Relaxed structures from a DFT study of a free-standing (-111) film of 6 cation layers cut from monoclinic (P21/c) Hf0.5Zr0.5O2; Hf and Zr in alternate planes, bare, doped with 1 La for Hf and 1 F for O per 44 Å² cell

They can include metastable forms, forms that only their symmetry keeps from distorting, and reference structures, such as a clean host or a free molecule. Many lattices were held, and may come from another functional. Learned potentials proposed many of the starting structures, and made any amorphous part.

A film (1 F, 11 Hf, 1 La, 47 O and 12 Zr atoms), relaxed in r2SCAN+rVV10:
72
Lattice="6.7262 0 0 3.2387 6.5365 0 0 0 32.3" pbc="T T F"
O 8.509 4.359 6.995
O 5.566 3.511 7.438
O 0.279 0.179 7.545
O 3.412 2.319 7.854
Zr 3.543 4.454 7.858
Hf 5.4 1.564 8.157
O 7.286 6.499 8.192
Zr 2.087 0.857 8.421
Hf 7.147 4.449 8.444
O 7.349 2.309 8.935
O 5.173 5.407 9.138
O 2.368 4.521 9.484
O 5.134 1.874 10.11
O 2.381 1.142 10.501
O 6.896 4.253 10.719
Zr 7.117 2.068 11.043
O 0.205 0.009 11.14
Hf 5.389 5.628 11.27
Zr 8.858 4.998 11.465
O 4.102 4.078 11.613
Hf 3.868 2.059 11.739
O 7.34 6.418 12.033
O 1.913 2.963 12.255
O 5.799 2.148 12.609
O 5.16 6.081 13.283
O 9.102 5.27 13.672
O 3.631 1.851 13.874
Zr 7.11 6.18 14.189
O 6.921 4.136 14.273
Hf 2.138 3.262 14.442
Zr 5.615 2.588 14.613
O 0.85 1.693 14.746
Hf 3.876 6.203 14.87
O 4.107 4.013 15.18
O 5.391 0.578 15.405
O 5.812 6.276 15.78
O 1.914 3.687 16.422
O 5.865 2.874 16.819
O 3.631 5.996 17.021
Zr 3.885 3.794 17.325
O 3.688 1.747 17.441
Hf 5.628 0.861 17.595
Zr 2.375 0.205 17.782
O 7.578 5.835 17.911
Hf 7.355 3.805 18.016
O 0.858 1.62 18.345
O 5.39 4.722 18.559
O 2.57 3.887 18.884
O 5.408 1.242 19.601
O 2.631 0.484 20.012
O 7.12 3.603 20.163
Zr 7.337 1.397 20.524
O 3.698 5.887 20.597
Hf 5.624 5.002 20.753
Zr 2.378 4.346 20.867
O 4.322 3.423 20.994
Hf 4.17 1.405 21.214
O 7.561 5.736 21.516
O 2.147 2.34 21.733
O 6.079 1.54 22.11
O 5.41 5.227 22.807
O 2.63 4.654 22.973
O 3.828 1.109 23.348
Zr 7.437 5.52 23.659
Zr 2.368 2.565 23.821
O 7.397 3.595 24.282
Hf 4.037 5.473 24.3
O 1.226 0.987 24.424
La 5.766 2.001 24.495
O 3.848 3.481 24.938
O 8.9 6.215 24.924
F 5.894 5.485 25.305

A film (1 F, 11 Hf, 1 La, 47 O and 12 Zr atoms), relaxed in r2SCAN+rVV10:
72
Lattice="6.7262 0 0 3.2387 6.5365 0 0 0 32.4" pbc="T T F"
O 8.493 4.374 6.982
O 5.55 3.525 7.428
O 0.263 0.196 7.533
O 3.396 2.335 7.841
Zr 3.528 4.47 7.845
Hf 5.384 1.579 8.147
O 7.269 6.514 8.178
Zr 2.071 0.873 8.41
Hf 7.132 4.464 8.431
O 7.333 2.325 8.927
O 5.156 5.423 9.126
O 2.351 4.541 9.47
O 5.118 1.885 10.101
O 2.365 1.156 10.491
O 6.881 4.268 10.707
Zr 7.1 2.082 11.036
O 0.189 0.024 11.136
Hf 5.373 5.642 11.256
Zr 8.844 5.008 11.453
O 4.084 4.091 11.592
Hf 3.851 2.074 11.731
O 7.327 6.431 12.022
O 1.897 2.976 12.248
O 5.782 2.17 12.601
O 5.146 6.08 13.271
O 9.088 5.275 13.663
O 3.615 1.862 13.866
Zr 7.097 6.189 14.171
O 6.909 4.146 14.281
Hf 2.121 3.27 14.446
Zr 5.599 2.6 14.609
O 7.559 1.699 14.731
Hf 3.862 6.208 14.857
O 4.09 4.019 15.183
O 5.376 0.586 15.393
O 5.797 6.294 15.758
O 1.902 3.672 16.432
O 5.854 2.874 16.818
O 3.618 5.997 17.008
Zr 3.866 3.793 17.336
O 3.677 1.748 17.454
Hf 5.617 0.863 17.576
Zr 2.367 0.188 17.757
O 7.564 5.833 17.877
Hf 7.34 3.811 18.03
O 0.858 1.615 18.333
O 5.376 4.722 18.552
O 2.554 3.903 18.91
O 5.422 1.228 19.584
O 2.606 0.467 19.978
O 7.1 3.585 20.171
Zr 7.348 1.378 20.474
O 3.69 5.884 20.665
Hf 5.618 4.993 20.799
Zr 2.366 4.333 20.912
O 4.313 3.413 21.015
Hf 4.111 1.387 21.146
O 7.614 5.752 21.452
O 2.112 2.297 21.708
O 6.07 1.575 22.111
O 5.485 5.289 22.797
O 2.514 4.506 23.097
O 3.817 1.114 23.191
Zr 7.423 5.502 23.638
Hf 2.367 2.51 23.787
Zr 5.777 1.898 24.092
O 7.148 3.52 24.161
O 1.088 1.194 24.514
La 4.13 5.421 24.705
O 5.537 0.017 24.813
O 4.088 2.999 24.844
F 6.321 5.786 25.418

A film (1 F, 11 Hf, 1 La, 47 O and 12 Zr atoms), relaxed in r2SCAN+rVV10:
72
Lattice="6.7262 0 0 3.2387 6.5365 0 0 0 32.6" pbc="T T F"
O 8.533 4.366 7.021
O 5.589 3.521 7.464
O 0.305 0.188 7.563
O 3.436 2.33 7.879
Zr 3.567 4.464 7.883
Hf 5.423 1.573 8.176
O 7.308 6.508 8.203
Zr 2.112 0.863 8.441
Hf 7.171 4.46 8.468
O 7.374 2.318 8.956
O 5.197 5.418 9.164
O 2.389 4.539 9.509
O 5.159 1.872 10.13
O 2.406 1.15 10.523
O 6.92 4.262 10.743
Zr 7.145 2.076 11.06
O 0.232 0.018 11.175
Hf 5.413 5.635 11.302
Zr 8.883 5.008 11.492
O 4.123 4.083 11.628
Hf 3.89 2.065 11.76
O 7.363 6.424 12.066
O 1.936 2.972 12.28
O 5.823 2.162 12.619
O 5.183 6.067 13.317
O 9.128 5.27 13.706
O 3.656 1.858 13.895
Zr 7.125 6.184 14.23
O 6.95 4.139 14.332
Hf 2.159 3.269 14.464
Zr 5.651 2.564 14.619
O 0.875 1.694 14.729
Hf 3.897 6.22 14.912
O 4.148 4.013 15.19
O 5.412 0.578 15.438
O 5.83 6.314 15.816
O 1.963 3.647 16.471
O 5.906 2.837 16.809
O 3.642 5.981 17.051
Zr 3.978 3.781 17.26
O 3.707 1.765 17.513
Hf 5.631 0.851 17.699
Zr 2.384 0.204 17.852
Hf 7.361 3.775 18.026
O 7.609 5.814 17.975
O 0.841 1.599 18.367
O 5.443 4.675 18.446
F 2.673 4.031 18.877
O 5.377 1.306 19.695
O 2.561 0.568 20.022
O 7.404 3.513 20.118
Zr 7.31 1.363 20.616
O 3.452 5.913 20.745
La 5.571 4.806 20.928
O 3.964 3.259 21.033
Zr 2.271 4.358 21.276
Hf 4.028 1.293 21.357
O 7.565 5.775 21.808
O 1.968 2.171 22.032
O 5.968 1.749 22.228
O 5.245 5.486 23.104
O 2.543 4.502 23.317
O 3.816 1.155 23.5
Hf 2.326 2.525 24.029
Zr 7.164 5.537 24.126
Zr 5.745 1.888 24.273
O 7.124 3.468 24.264
O 1.006 1.096 24.633
Hf 4.082 5.49 24.657
O 4.112 3.259 24.947
O 8.835 6.452 25.007
O 5.845 5.592 25.579

A film (1 F, 11 Hf, 1 La, 47 O and 12 Zr atoms), relaxed in r2SCAN+rVV10:
72
Lattice="6.7262 0 0 3.2387 6.5365 0 0 0 32.4" pbc="T T F"
O 8.468 4.412 7.024
O 5.523 3.567 7.47
O 0.236 0.242 7.576
O 3.368 2.388 7.914
Zr 3.5 4.516 7.889
O 3.997 0.023 8.196
Hf 5.356 1.623 8.191
Zr 2.043 0.915 8.455
Hf 7.104 4.511 8.471
O 7.306 2.37 8.973
O 5.13 5.467 9.169
O 2.317 4.609 9.509
O 5.096 1.906 10.148
O 2.34 1.192 10.538
O 6.854 4.31 10.751
Zr 7.074 2.123 11.08
O 0.166 0.068 11.205
Hf 5.347 5.68 11.306
Zr 8.818 5.048 11.497
O 4.051 4.127 11.611
Hf 3.827 2.113 11.775
O 7.303 6.468 12.077
O 1.871 3.016 12.292
O 5.752 2.24 12.641
O 5.127 6.072 13.326
O 9.062 5.299 13.713
O 3.593 1.89 13.906
Zr 7.074 6.217 14.222
O 6.894 4.183 14.39
Hf 2.103 3.293 14.488
O 7.527 1.72 14.73
Zr 5.578 2.621 14.66
Hf 3.832 6.234 14.911
O 4.075 4.041 15.236
O 5.353 0.615 15.45
O 5.757 6.386 15.797
O 1.915 3.612 16.488
O 5.818 2.878 16.876
O 3.592 5.981 17.053
Zr 3.856 3.796 17.396
O 3.673 1.759 17.622
Hf 5.598 0.856 17.659
Zr 2.347 0.187 17.794
O 7.53 5.807 17.793
Hf 7.344 3.804 18.049
O 0.829 1.616 18.328
O 5.363 4.728 18.611
O 2.544 3.98 18.987
O 5.327 0.941 19.709
O 2.7 0.311 20.073
O 7.146 3.692 20.193
F 4.412 3.276 20.647
La 7.375 1.365 20.727
Hf 5.701 4.963 20.837
Zr 2.329 4.352 21.01
O 3.765 5.652 20.972
Zr 4.14 1.196 21.337
O 7.589 5.677 21.727
O 2.47 2.413 21.859
O 5.783 1.976 22.33
O 5.475 4.939 22.886
O 2.514 4.455 23.263
O 3.815 0.931 23.536
O 1.04 0.878 23.825
Hf 2.424 2.479 23.933
Zr 7.286 5.375 24.071
Zr 5.787 1.802 24.285
Hf 4.138 5.406 24.354
O 7.322 3.272 24.608
O 4.154 3.169 24.851
O 8.975 6.375 24.997
O 5.822 5.59 25.376

A film (1 F, 11 Hf, 1 La, 47 O and 12 Zr atoms), relaxed in r2SCAN+rVV10:
72
Lattice="6.7262 0 0 3.2387 6.5365 0 0 0 32.4" pbc="T T F"
O 8.509 4.344 7.022
O 5.565 3.497 7.464
O 0.28 0.162 7.567
O 3.411 2.303 7.873
Zr 3.543 4.439 7.885
Hf 5.398 1.549 8.177
O 7.285 6.483 8.211
Zr 2.088 0.839 8.442
Hf 7.147 4.435 8.469
O 7.349 2.294 8.955
O 5.173 5.393 9.165
O 2.367 4.507 9.512
O 5.134 1.857 10.13
O 2.381 1.128 10.522
O 6.896 4.239 10.743
Zr 7.122 2.054 11.058
O 3.446 6.531 11.165
Hf 5.389 5.612 11.301
Zr 8.857 4.987 11.494
O 4.103 4.062 11.642
Hf 3.865 2.042 11.759
O 7.338 6.403 12.063
O 1.912 2.949 12.278
O 5.801 2.126 12.619
O 5.158 6.067 13.316
O 9.104 5.256 13.702
O 3.631 1.839 13.896
Zr 7.102 6.166 14.233
O 6.921 4.119 14.301
Hf 2.134 3.255 14.465
Zr 5.623 2.551 14.611
O 0.854 1.682 14.755
Hf 3.876 6.203 14.906
O 4.121 4 15.181
O 5.396 0.562 15.431
O 5.812 6.263 15.826
O 1.935 3.683 16.456
O 5.861 2.856 16.801
O 3.618 5.97 17.052
Zr 3.943 3.774 17.254
O 3.7 1.737 17.443
Hf 5.614 0.832 17.68
Zr 2.348 0.21 17.861
Hf 7.284 3.775 18.014
O 7.611 5.795 18.001
O 0.843 1.652 18.326
O 5.396 4.686 18.502
F 2.607 3.749 18.868
O 5.4 1.254 19.67
O 2.705 0.643 19.945
O 7.095 3.602 20.112
O 3.849 5.996 20.213
Zr 7.356 1.464 20.563
Zr 5.591 5.036 20.822
La 2.347 4.607 21.15
O 4.453 3.411 21.171
Hf 4.083 1.42 21.295
O 7.263 5.852 21.754
O 2.105 2.262 21.888
O 6.059 1.338 22.194
O 4.996 5.57 22.795
O 3.793 1.212 23.431
O 2.398 4.621 23.472
Hf 2.288 2.59 23.936
O 7.002 3.492 23.931
Zr 7.153 5.6 23.991
Zr 5.69 1.934 24.201
Hf 4.006 5.587 24.502
O 0.995 1.183 24.618
O 4.086 3.304 24.828
O 5.533 0.013 24.992
O 5.8 5.572 25.378

A film (1 F, 11 Hf, 1 La, 47 O and 12 Zr atoms), relaxed in r2SCAN+rVV10:
72
Lattice="6.7262 0 0 3.2387 6.5365 0 0 0 32.4" pbc="T T F"
O 8.508 4.385 6.982
O 5.566 3.539 7.428
O 0.28 0.212 7.528
Zr 3.542 4.487 7.843
O 3.411 2.354 7.854
Hf 5.399 1.594 8.145
O 7.282 6.529 8.164
Zr 2.087 0.887 8.411
Hf 7.146 4.481 8.432
O 7.349 2.34 8.929
O 5.172 5.438 9.127
O 2.363 4.572 9.467
O 5.137 1.885 10.102
O 2.383 1.165 10.493
O 6.897 4.282 10.707
Zr 7.116 2.094 11.036
O 0.209 0.039 11.152
Hf 5.39 5.653 11.264
Zr 8.86 5.023 11.452
O 4.096 4.101 11.58
Hf 3.872 2.084 11.73
O 7.345 6.441 12.031
O 1.915 2.989 12.242
O 5.796 2.201 12.601
O 5.169 6.063 13.282
O 9.103 5.282 13.668
O 3.637 1.862 13.864
Zr 7.114 6.193 14.185
O 6.928 4.154 14.322
Hf 2.144 3.27 14.423
Zr 5.622 2.59 14.621
O 0.842 1.695 14.685
Hf 3.876 6.215 14.869
O 4.115 4.02 15.181
O 5.392 0.587 15.427
O 5.809 6.346 15.768
O 1.93 3.579 16.41
O 5.876 2.851 16.856
O 3.632 5.997 17.011
Zr 3.88 3.788 17.329
O 3.746 1.737 17.556
Hf 5.634 0.828 17.658
Zr 2.388 0.212 17.775
O 7.565 5.797 17.847
Hf 7.386 3.781 18.01
O 0.833 1.575 18.404
O 5.367 4.773 18.595
O 2.566 3.901 18.811
O 5.506 0.847 19.794
O 2.699 0.544 19.95
O 7.066 3.516 20.127
Zr 0.708 1.418 20.567
Zr 5.643 4.955 20.738
O 4.421 3.333 20.946
La 2.354 4.549 21.006
O 4.018 6.066 21.224
Hf 4.13 1.362 21.318
O 2.19 2.224 21.923
O 7.212 5.746 21.875
O 6.046 1.643 22.25
F 5.278 4.823 23.059
O 2.496 4.536 23.431
O 3.902 1.099 23.52
Hf 2.378 2.497 23.956
Zr 7.298 5.473 24.105
Zr 5.834 1.811 24.236
O 1.067 0.903 24.272
O 7.217 3.361 24.444
Hf 4.023 5.385 24.635
O 4.09 3.227 24.958
O 8.896 6.403 25.124
O 5.849 5.581 25.418

A film (1 F, 11 Hf, 1 La, 47 O and 12 Zr atoms), relaxed in r2SCAN+rVV10:
72
Lattice="6.7262 0 0 3.2387 6.5365 0 0 0 32.5" pbc="T T F"
O 8.538 4.416 6.987
O 5.594 3.576 7.445
O 0.306 0.26 7.554
Zr 3.573 4.533 7.846
O 3.44 2.408 7.913
O 4.062 0.035 8.158
Hf 5.425 1.636 8.181
Zr 2.113 0.934 8.441
Hf 7.176 4.523 8.438
O 7.376 2.385 8.964
O 5.199 5.481 9.143
O 2.386 4.643 9.462
O 5.168 1.895 10.139
O 2.413 1.194 10.525
O 6.929 4.324 10.721
Zr 7.133 2.131 11.081
O 0.243 0.077 11.221
Hf 5.418 5.69 11.27
Zr 8.901 5.028 11.448
O 4.119 4.134 11.535
Hf 3.896 2.138 11.773
O 7.394 6.474 12.04
O 1.939 3.021 12.275
O 5.816 2.297 12.639
O 5.223 6.032 13.317
O 9.149 5.257 13.652
O 3.652 1.884 13.886
Zr 7.215 6.208 14.106
O 6.96 4.212 14.434
Hf 2.151 3.279 14.547
O 0.866 1.704 14.722
Zr 5.632 2.632 14.702
Hf 3.885 6.205 14.848
O 4.088 4.021 15.23
O 5.452 0.567 15.286
F 2.658 0.083 15.703
O 1.921 3.583 16.551
O 5.818 2.938 16.881
O 3.951 5.927 16.943
Zr 3.837 3.756 17.487
O 7.207 5.635 17.629
La 5.599 0.651 17.776
O 3.516 1.777 17.792
Zr 2.317 0.153 18.093
Hf 7.287 3.725 18.206
O 0.899 1.627 18.669
O 5.281 4.61 18.861
O 2.459 4.267 19.006
O 5.396 1.097 20.016
O 2.593 0.354 20.215
O 7.114 3.538 20.379
Zr 7.291 1.332 20.784
Hf 5.575 4.88 21.015
O 3.67 5.849 21.015
O 4.209 3.329 21.159
Zr 2.314 4.308 21.164
Hf 4.075 1.291 21.497
O 7.503 5.656 21.799
O 2.098 2.23 21.992
O 5.998 1.66 22.42
O 5.352 5.108 23.032
O 2.522 4.451 23.33
O 3.824 1.034 23.592
Hf 2.363 2.487 24.059
Zr 7.244 5.396 24.123
O 1.06 0.924 24.414
Zr 5.798 1.768 24.4
O 7.227 3.337 24.553
Hf 4.115 5.371 24.586
O 4.104 3.188 24.995
O 8.892 6.341 25.087
O 5.859 5.527 25.513

A film (1 F, 11 Hf, 1 La, 47 O and 12 Zr atoms), relaxed in r2SCAN+rVV10:
72
Lattice="6.7262 0 0 3.2387 6.5365 0 0 0 32.4" pbc="T T F"
O 8.554 4.332 7.003
O 5.615 3.476 7.454
O 0.325 0.152 7.569
O 3.46 2.283 7.863
Zr 3.595 4.423 7.856
Hf 5.448 1.532 8.193
O 7.34 6.466 8.244
Zr 2.133 0.834 8.452
Hf 7.195 4.412 8.456
O 7.392 2.279 8.969
O 5.217 5.375 9.149
O 2.423 4.469 9.483
O 5.178 1.856 10.146
O 2.429 1.114 10.531
O 6.946 4.226 10.735
Zr 7.153 2.038 11.095
O 3.486 6.513 11.152
Hf 5.433 5.605 11.276
Zr 8.917 4.939 11.447
O 4.151 4.054 11.612
Hf 3.916 2.05 11.779
O 7.408 6.391 12.02
O 1.964 2.932 12.285
O 5.845 2.124 12.668
O 5.223 6.059 13.294
O 9.145 5.228 13.641
O 3.662 1.811 13.911
Zr 7.224 6.146 14.087
O 6.985 4.11 14.291
Hf 2.169 3.213 14.541
Zr 5.635 2.588 14.721
O 0.932 1.63 14.845
Hf 3.843 6.146 14.844
O 4.128 4.024 15.187
O 5.435 0.525 15.346
F 5.891 6.117 15.702
O 1.949 3.648 16.517
O 6.003 2.994 16.799
O 3.647 5.987 16.956
O 3.908 1.831 17.145
Zr 3.904 3.845 17.446
Zr 5.658 0.879 17.679
La 2.398 0.39 17.962
O 7.743 5.802 18.018
Hf 7.37 3.82 18.159
O 7.361 1.72 18.586
O 5.394 4.625 18.732
O 2.6 3.697 19.035
O 5.217 1.291 19.738
O 2.461 0.514 20.309
O 7.092 3.633 20.355
O 3.551 5.893 20.631
Zr 7.209 1.419 20.693
Hf 5.536 4.995 20.914
Zr 2.276 4.381 21.109
O 4.241 3.452 21.282
Hf 4.006 1.406 21.382
O 7.468 5.768 21.684
O 2.028 2.347 21.932
O 5.968 1.559 22.303
O 5.238 5.464 22.89
O 2.486 4.609 23.243
O 3.766 1.184 23.492
Hf 2.305 2.623 23.963
Zr 7.188 5.561 23.982
O 7.105 3.488 24.238
Zr 5.722 1.906 24.288
O 1.008 1.121 24.504
Hf 4.064 5.541 24.494
O 4.067 3.334 24.877
O 8.822 6.483 24.981
O 5.826 5.616 25.397

A film (1 F, 11 Hf, 1 La, 47 O and 12 Zr atoms), relaxed in r2SCAN+rVV10:
72
Lattice="6.7262 0 0 3.2387 6.5365 0 0 0 32.4" pbc="T T F"
O 8.584 4.333 6.997
O 5.631 3.498 7.436
O 0.362 0.13 7.533
O 3.478 2.277 7.783
Zr 3.611 4.422 7.867
Hf 5.467 1.534 8.123
O 7.357 6.464 8.2
Zr 2.161 0.843 8.401
Hf 7.23 4.41 8.44
O 7.412 2.275 8.901
O 5.246 5.373 9.145
O 2.464 4.473 9.514
O 5.171 1.872 10.055
O 2.442 1.112 10.474
O 6.967 4.228 10.685
Zr 7.165 2.045 11.035
O 3.531 6.496 11.121
Hf 5.45 5.576 11.182
Zr 8.903 4.993 11.524
Hf 3.927 2.029 11.719
O 4.202 4.073 11.725
O 7.289 6.375 12.072
O 1.985 2.964 12.225
O 5.839 1.999 12.507
F 5.14 6.035 13.356
O 9.245 5.43 13.663
O 3.578 1.795 13.851
O 7.129 4.269 14.035
Zr 7.225 6.261 14.292
Zr 2.163 3.273 14.51
La 5.63 2.754 14.714
O 1.011 1.635 14.854
Hf 3.819 6.22 15.085
O 3.891 4.115 15.411
O 5.39 0.467 15.613
O 5.829 6.133 15.846
O 8.474 3.686 16.564
O 5.739 2.885 17.142
O 3.609 6.033 17.199
O 3.593 1.735 17.524
Zr 3.757 3.798 17.54
Hf 5.557 0.877 17.789
Zr 2.325 0.193 17.905
O 7.507 5.852 18.116
Hf 7.274 3.819 18.209
O 0.801 1.619 18.516
O 5.298 4.757 18.744
O 2.484 3.873 19.097
O 5.335 1.278 19.777
O 2.543 0.508 20.133
O 7.036 3.596 20.359
Zr 7.295 1.402 20.645
O 3.59 5.908 20.757
Hf 5.541 5.01 20.909
Zr 2.275 4.385 21.129
O 4.245 3.439 21.213
Hf 4.045 1.395 21.357
O 7.474 5.763 21.67
O 2.069 2.315 21.906
O 5.999 1.576 22.28
O 5.274 5.422 22.898
O 2.504 4.582 23.25
O 3.796 1.161 23.466
Hf 2.339 2.594 23.954
Zr 7.21 5.54 23.993
Zr 5.76 1.884 24.253
O 7.145 3.467 24.252
O 1.042 1.09 24.474
Hf 4.086 5.516 24.493
O 4.095 3.308 24.861
O 8.851 6.465 24.971
O 5.848 5.6 25.403

A film (1 F, 11 Hf, 1 La, 47 O and 12 Zr atoms), relaxed in r2SCAN+rVV10:
72
Lattice="6.7262 0 0 3.2387 6.5365 0 0 0 32.4" pbc="T T F"
O 8.601 4.32 6.991
O 5.661 3.475 7.427
O 0.377 0.132 7.523
O 3.513 2.267 7.815
Zr 3.633 4.41 7.849
Hf 5.504 1.521 8.123
O 7.39 6.455 8.198
Zr 2.189 0.811 8.407
Hf 7.239 4.406 8.444
O 7.445 2.266 8.904
O 5.259 5.361 9.143
O 2.471 4.467 9.482
O 5.233 1.854 10.084
O 2.488 1.089 10.468
O 6.973 4.221 10.696
Zr 7.218 2.029 11.015
O 3.518 6.505 11.078
Hf 5.46 5.603 11.269
Zr 8.931 4.983 11.455
Hf 4.012 2.019 11.697
O 4.211 4.064 11.712
O 7.353 6.352 12.029
O 2.052 2.924 12.086
O 5.981 2.132 12.645
O 5.111 6.225 13.342
O 9.081 5.355 13.674
O 3.853 1.723 13.795
Zr 7.087 6.14 14.229
La 2.1 3.052 14.428
O 6.718 4.15 14.376
Zr 5.56 2.537 14.713
Hf 3.829 6.112 14.948
O 7.317 1.58 15.184
O 4.088 3.992 15.437
O 5.215 0.453 15.613
O 5.756 6.309 15.871
F 8.528 3.789 16.699
O 5.804 2.886 17.053
O 3.576 5.949 17.199
O 3.587 1.777 17.548
Zr 3.888 3.812 17.558
Hf 5.573 0.834 17.682
Zr 2.322 0.211 17.849
O 7.486 5.826 18.076
Hf 7.227 3.809 18.312
O 0.811 1.622 18.484
O 5.325 4.727 18.768
O 2.483 3.882 19.092
O 5.354 1.244 19.73
O 2.545 0.482 20.136
O 7.03 3.575 20.372
Zr 7.301 1.363 20.621
O 3.61 5.884 20.782
Hf 5.548 5.012 20.944
Zr 2.296 4.353 21.12
O 4.265 3.417 21.202
Hf 4.07 1.371 21.32
O 7.491 5.738 21.663
O 2.081 2.298 21.887
O 6.016 1.552 22.257
O 5.292 5.398 22.916
O 2.527 4.563 23.253
O 3.815 1.136 23.443
Hf 2.359 2.568 23.935
Zr 7.231 5.52 23.996
Zr 5.777 1.863 24.233
O 7.16 3.444 24.229
O 1.06 1.066 24.461
Hf 4.1 5.492 24.507
O 4.116 3.278 24.853
O 8.867 6.449 24.972
O 5.869 5.577 25.409
